Simulation summary

rev-vdW-DF2 on r2SCAN+rVV10 geometries predicts that one NO molecule in SiO₂ in non-crystalline form (at the minimum-energy site of one simulation cell, centre 3.19 Å from the closest atom of the guest-free glass, closest contact N···O = 2.97 Å) (remark: not checked against measurements; a learned potential made the glass; the search can miss sites where the gas takes an electron or reacts) has an insertion energy (from the gas phase, negative when bound) of -0.31 eV.
PBE0-D3(BJ) on r2SCAN+rVV10 geometries gives one CH4 molecule in amorphous SiN:H network in which H makes up 20% of the atoms (Si₄₄N₆₂H₂₆ cell) (most favorable site in one cell, center to nearest glass atom 2.09 Å before insertion, shortest contact after insertion 1.94 Å for H–H) (remark: not checked against measurements; the glass is a bond-switching model) an insertion energy (from the gas phase, negative when bound) of 0.27 eV.
optB86b-vdW on r2SCAN geometries gives La on Rh's site in Rh [Fm-3m] (remark: not checked against measurements) a dissolution energy of La, referenced to bulk La of 0.41 eV.
PBEsol on r2SCAN geometries predicts that Na_i in amorphous AlN (net charge +1, Fermi energy at midgap, cell average over ground-state sites) (remark: not checked against measurements; a learned potential made the glass; the glass settled further in some cells) has a dissolution energy relative to bulk Na of -0.03 eV and a solution energy relative to an isolated Na atom of -1.18 eV.
DD-PBE0 on r2SCAN geometries gives Cu_i in amorphous La₂O₃ (net charge -1, Fermi energy at midgap, cell average over ground-state sites) (remark: not checked against measurements; a learned potential made the glass; the glass settled further in some cells) a solution energy relative to an isolated Cu atom of -0.83 eV.
r2SCAN gives an extra Ru atom in amorphous LaAlO3 (charge +2, Fermi level at mid-gap, mean over cells' lowest sites) (remark: not checked against measurements; a learned potential made the glass) a dissolution energy relative to bulk Ru of 2.68 eV and a solution energy relative to an isolated Ru atom of -3.59 eV.
r2SCAN on r2SCAN+rVV10 geometries gives one Ar atom in ZrO₂ in non-crystalline form (at the minimum-energy site of one simulation cell, centre 2.13 Å from the closest atom of the guest-free glass, closest contact Ar···O = 2.62 Å) (remark: not checked against measurements; a learned potential made the glass) an insertion energy (from the gas phase, negative when bound) of 1.63 eV.
r2SCAN predicts that an extra aluminum atom in CH₂-bridged organosilicate glass (SiCOH) with a CH₂ bridge fraction of 0.25 (net charge +2, Fermi energy at midgap, cell average over ground-state sites) (remark: not checked against measurements; the glass is a bond-switching model) has a dissolution energy relative to bulk Al of 4.24 eV and a solution energy relative to an isolated Al atom of 0.65 eV.
r2SCAN predicts that an interstitial copper atom in cubic niobium [Im-3m] (remark: not checked against measurements) has a dissolution energy of Cu, referenced to bulk Cu of 2.72 eV.
rev-vdW-DF2 on r2SCAN+rVV10 geometries gives one H2 molecule in phosphosilicate glass with one P to eight Si (modelled as Si32P4O74) (at one cell's lowest site, centred 2.94 Å from the nearest atom of the undisturbed glass, closest contact H to O 2.75 Å) (remark: not checked against measurements; the glass is a bond-switching model) an insertion energy (from the gas phase, negative when bound) of -0.14 eV.
RPBE on r2SCAN geometries gives hafnium-site tungsten in cubic hafnium nitride [Fm-3m] (Δμ_i ≤ 0 and vacancy E_f ≥ 0 as the only bounds on the rich limits, no limits from other compounds) (remark: not checked against measurements) a solution energy of W under Hf-rich conditions, relative to bulk W of 3.10 eV and a solution energy of W under N-rich conditions, relative to bulk W of 2.33 eV.
r2SCAN predicts that an interstitial molybdenum atom in tetragonal Ta₄N₃ [I4/mmm] (alloy with an ordered atomic arrangement) (remark: not checked against measurements) has a dissolution energy of Mo, referenced to bulk Mo of 8.38 eV.
DD-PBE0 on r2SCAN geometries gives Cu_i in amorphous Zr₂Al₂O₇ (net charge +1, Fermi energy at midgap, cell average over ground-state sites) (remark: not checked against measurements; a learned potential made the glass; the glass settled further in some cells) a solution energy relative to an isolated Cu atom of -2.40 eV.
r2SCAN predicts that Na_i in amorphous Ta₅₀C₂₅N₂₅ (geometry-optimized from the largest cavities, site average) (remark: not checked against measurements; a learned potential made the glass; the glass settled further at some sites) has a dissolution energy relative to bulk Na of 1.27 eV.
r2SCAN predicts that Fe_i in amorphous SiO₂ (net charge +3, Fermi energy at midgap, cell average over ground-state sites) (remark: not checked against measurements; a learned potential made the glass) has a dissolution energy relative to bulk Fe of 7.63 eV and a solution energy relative to an isolated Fe atom of 3.01 eV.
r2SCAN+rVV10 predicts that one Kr atom in Si₃N₄ in non-crystalline form (at the minimum-energy site of one simulation cell, centre 2.53 Å from the closest atom of the guest-free glass, closest contact Kr···N = 2.70 Å) (remark: not checked against measurements; a learned potential made the glass) has an insertion energy (from the gas phase, negative when bound) of 1.86 eV and a zero-point energy (ZPE) contribution to the energy of solution of 0.03 eV.
optB86b-vdW on r2SCAN geometries gives zirconium-site molybdenum in cubic zirconium nitride [Fm-3m] (Δμ_i ≤ 0 and vacancy E_f ≥ 0 as the only bounds on the rich limits, no limits from other compounds) (remark: not checked against measurements) a solution energy of Mo under Zr-rich conditions, relative to bulk Mo of 2.76 eV and a solution energy of Mo under N-rich conditions, relative to bulk Mo of -0.05 eV.
RPBE on r2SCAN geometries gives titanium-site copper in tetragonal TiAlN₂ [I4₁/amd] (alloy with an ordered atomic arrangement) (remark: not checked against measurements) a defect formation energy of dissolved Cu, chemical potentials fixed by bulk Cu and bulk Ti of 4.06 eV.
PBEsol on r2SCAN geometries predicts that an extra In atom in borosilicate glass with four B to 15 Si (charge 0, mean over cells' lowest sites) (remark: not checked against measurements; the glass is a bond-switching model) has a dissolution energy relative to bulk In of 2.27 eV and a solution energy relative to an isolated In atom of -0.46 eV.
r2SCAN predicts that N trapped at a vacancy in cubic palladium [Fm-3m] (N neighboring 5 Pd, incl. vacancy formation, μ_N from N₂(g)) (remark: not checked against measurements; run without spin, though r2SCAN would give the crystal moments) has an energy of solution ΔE_sol (ZPE not included) of 2.14 eV and an E_sol (with ZPE) of 2.16 eV.
PBEsol on rescaled r2SCAN geometries predicts that an interstitial fluorine atom in cubic platinum [Fm-3m] (energetically favored site, fluorine surrounded by 4 Pt, supplied by HF decomposition giving off H₂) (remark: not checked against measurements; run without spin, though r2SCAN would give the crystal moments) has an energy of solution ΔE_sol (ZPE not included) of 5.65 eV and an E_sol incl. r2SCAN ZPE of 5.59 eV.
r2SCAN predicts that Zn_i in amorphous LaAlO₃ (for q = 0, averaged over cells with only the lowest-energy site of each counted) (remark: not checked against measurements; a learned potential made the glass) has a dissolution energy relative to bulk Zn of 1.58 eV and a solution energy relative to an isolated Zn atom of 0.10 eV.
RPBE on rescaled r2SCAN geometries predicts that C trapped at a vacancy in cubic tungsten [Im-3m] (C neighboring 5 W, incl. vacancy formation, μ_C from CH₄ with H₂ as product) (remark: not checked against measurements) has an energy of solution ΔE_sol (ZPE not included) of 4.55 eV and an E_sol incl. r2SCAN ZPE of 4.02 eV.
PBE0-D3(BJ) on r2SCAN+rVV10 geometries gives one H2 molecule in hydrogenated amorphous carbon (a-C:H, 36 at.% H, C₉₆H₅₄ cell) (most favorable site in one cell, center to nearest glass atom 2.41 Å before insertion, shortest contact after insertion 2.23 Å for H–H) (remark: not checked against measurements; the glass is a bond-switching model) an insertion energy (from the gas phase, negative when bound) of -0.12 eV.